Simulation summary

Within r²SCAN, N-on-O substitution near the SiO2/polar Al0.25Ga0.75N interfaces (a-SiO2, 1.3 Å from interface 1 on metal-polar Al0.25Ga0.75N(0001), 1 Ga + 2 Si nearest neighbours) (remark: one site in one model; one charge is only metastable; the same calculation in HSE06 missed its lab check) is found to have a (+1/0) charge transition level above the VBM of Al0.25Ga0.75N of -0.51 eV.